monoclinic GeSi2O6 (No. 5) by PBEsol => mean electron effective mass 0.54 electron masses